Calculated properties

According to the study of doping limits (r2SCAN, against HSE06's band edges), KSr2NClF in P3m1 has a p-type pinning level E_pin − E_VBM of 1.01 eV, an E_CBM − E_pin for n-type doping of 0.64 eV and a lower of the two doping limits, each measured into the gap from its band edge of 0.64 eV.
At the the study of doping limits (r2SCAN, against HSE06's band edges) level, K2CuSb in Cmcm shows a p-type pinning level E_pin − E_VBM of -0.36 eV and an E_CBM − E_pin for n-type doping of 0.38 eV.
According to the study of doping limits (r2SCAN+rVV10, against HSE06's band edges), B9C2N9 in Cm has a p-type pinning level E_pin − E_VBM of -1.08 eV, an E_CBM − E_pin for n-type doping of -0.46 eV and a larger of the n-type and p-type doping limits of -0.46 eV.
According to the study of doping limits (r2SCAN, against HSE06's band edges), Si5O4Se6 in C2221 has a p-type pinning level E_pin − E_VBM of -1.18 eV.
According to the study of doping limits (r2SCAN+rVV10, against HSE06's band edges), KAlSiTeSe3 in P1 has a p-type pinning level E_pin − E_VBM of 0.88 eV, an E_CBM − E_pin for n-type doping of 0.78 eV and a lower of the two doping limits, each measured into the gap from its band edge of 0.78 eV.
According to the study of doping limits (r2SCAN+rVV10, against HSE06's band edges), LiAlSiTe2Se2 in C2 has a p-type pinning level E_pin − E_VBM of 0.71 eV, an E_CBM − E_pin for n-type doping of 0.94 eV and a lower of the two doping limits, each measured into the gap from its band edge of 0.71 eV.
At the the study of doping limits (r2SCAN, against HSE06's band edges) level, Li6TaSb17O48 in C2/m shows a p-type pinning level E_pin − E_VBM of 1.58 eV and an E_CBM − E_pin for n-type doping of -1.67 eV.
According to the study of doping limits (r2SCAN+rVV10, against HSE06's band edges), MgCd2Se3 in Cmc21 has a p-type pinning level E_pin − E_VBM of 0.00 eV, an E_CBM − E_pin for n-type doping of -0.52 eV and a larger of the n-type and p-type doping limits of 0.00 eV.
At the the study of doping limits (r2SCAN, against HSE06's band edges) level, SnB4O7 in Pmn21 shows a p-type pinning level E_pin − E_VBM of 0.71 eV and an E_CBM − E_pin for n-type doping of 2.34 eV.
According to the study of doping limits (r2SCAN, against HSE06's band edges), CuAlSi2TeS5 in P2 has a p-type pinning level E_pin − E_VBM of 0.35 eV, an E_CBM − E_pin for n-type doping of 1.30 eV and a lower of the two doping limits, each measured into the gap from its band edge of 0.35 eV.
According to the study of doping limits (r2SCAN, against HSE06's band edges), B1 BaO has a p-type pinning level E_pin − E_VBM of 0.30 eV and an E_CBM − E_pin for n-type doping of -0.73 eV.
At the the study of doping limits (r2SCAN, against HSE06's band edges) level, LuAg4Sc3S8 in P3m1 shows a p-type pinning level E_pin − E_VBM of 0.79 eV, an E_CBM − E_pin for n-type doping of 1.32 eV and a lower of the two doping limits, each measured into the gap from its band edge of 0.79 eV.
At the the study of doping limits (r2SCAN, against HSE06's band edges) level, NaHg2GaSe4 in I-4 shows a p-type pinning level E_pin − E_VBM of 0.91 eV and an E_CBM − E_pin for n-type doping of -0.26 eV.
At the the study of doping limits (r2SCAN, against HSE06's band edges) level, ilmenite-type ZnSnO3 in R-3 shows a p-type pinning level E_pin − E_VBM of 2.04 eV and an E_CBM − E_pin for n-type doping of -0.63 eV.
According to the study of doping limits (r2SCAN, against HSE06's band edges), Li15Mg3N7 in P3m1 has a p-type pinning level E_pin − E_VBM of 0.71 eV, an E_CBM − E_pin for n-type doping of 1.34 eV and a lower of the two doping limits, each measured into the gap from its band edge of 0.71 eV.
According to the study of doping limits (r2SCAN+rVV10, against HSE06's band edges), SbO2F in P21/c has a p-type pinning level E_pin − E_VBM of 2.37 eV and an E_CBM − E_pin for n-type doping of -0.25 eV.
At the the study of doping limits (r2SCAN, against HSE06's band edges) level, NaLi4Mg4Zn5BeAl5Te20 in I-4 shows a p-type pinning level E_pin − E_VBM of 1.14 eV, an E_CBM − E_pin for n-type doping of 1.04 eV and a lower of the two doping limits, each measured into the gap from its band edge of 1.04 eV.
According to the study of doping limits (r2SCAN, against HSE06's band edges), BaCuScTe3 in Cmcm has a p-type pinning level E_pin − E_VBM of -0.49 eV and an E_CBM − E_pin for n-type doping of 0.33 eV.
According to the study of doping limits (r2SCAN, against HSE06's band edges), Ba6Ga2O9 in I4/m has a p-type pinning level E_pin − E_VBM of 0.59 eV and an E_CBM − E_pin for n-type doping of 1.05 eV.
According to the study of doping limits (r2SCAN+rVV10, against HSE06's band edges), La2O2Te in I4/mmm has a p-type pinning level E_pin − E_VBM of -0.44 eV and an E_CBM − E_pin for n-type doping of -0.83 eV.
According to the study of doping limits (r2SCAN, against HSE06's band edges), SrZnO2 in Pnma has a p-type pinning level E_pin − E_VBM of 0.34 eV and an E_CBM − E_pin for n-type doping of 0.13 eV.
At the the study of doping limits (r2SCAN, against HSE06's band edges) level, YZn3P3 in P63/mmc shows a p-type pinning level E_pin − E_VBM of -0.25 eV and an E_CBM − E_pin for n-type doping of -0.04 eV.
At the the study of doping limits (r2SCAN+rVV10, against HSE06's band edges) level, Ti3Sn2O8 in R32 shows a p-type pinning level E_pin − E_VBM of 1.27 eV, an E_CBM − E_pin for n-type doping of 0.17 eV and a lower of the two doping limits, each measured into the gap from its band edge of 0.17 eV.
At the the study of doping limits (r2SCAN+rVV10, against HSE06's band edges) level, CsDySeS in P63mc shows a p-type pinning level E_pin − E_VBM of -0.38 eV, an E_CBM − E_pin for n-type doping of -0.83 eV and a larger of the n-type and p-type doping limits of -0.38 eV.
At the the study of doping limits (r2SCAN+rVV10, against HSE06's band edges) level, Al14Sb17 in R3m shows a p-type pinning level E_pin − E_VBM of 0.23 eV, an E_CBM − E_pin for n-type doping of -0.05 eV and a lower of the two doping limits, each measured into the gap from its band edge of -0.05 eV.
At the the study of doping limits (r2SCAN, against HSE06's band edges) level, BaHoCuTe3 in Cmcm shows a p-type pinning level E_pin − E_VBM of -0.33 eV and an E_CBM − E_pin for n-type doping of 0.35 eV.
According to the study of doping limits (r2SCAN+rVV10, against HSE06's band edges), MoSeS in P63mc has a p-type pinning level E_pin − E_VBM of -1.55 eV and an E_CBM − E_pin for n-type doping of -0.95 eV.
At the the study of doping limits (r2SCAN, against HSE06's band edges) level, Cs2MgTe2 in Ibam shows a p-type pinning level E_pin − E_VBM of -0.03 eV.
At the the study of doping limits (r2SCAN, against HSE06's band edges) level, Ba6SrO7 in R-3 shows a p-type pinning level E_pin − E_VBM of 0.38 eV and an E_CBM − E_pin for n-type doping of -0.62 eV.
At the the study of doping limits (r2SCAN+rVV10, against HSE06's band edges) level, NaCl-type SrSe shows a p-type pinning level E_pin − E_VBM of -0.57 eV and an E_CBM − E_pin for n-type doping of -1.43 eV.
According to the study of doping limits (r2SCAN, against HSE06's band edges), BaLu2S4 in Cmcm has a p-type pinning level E_pin − E_VBM of 0.10 eV, an E_CBM − E_pin for n-type doping of -1.37 eV and a larger of the n-type and p-type doping limits of 0.10 eV.
At the the study of doping limits (r2SCAN+rVV10, against HSE06's band edges) level, gamma-In2Se3 shows a p-type pinning level E_pin − E_VBM of 0.50 eV, an E_CBM − E_pin for n-type doping of -0.23 eV and a lower of the two doping limits, each measured into the gap from its band edge of -0.23 eV.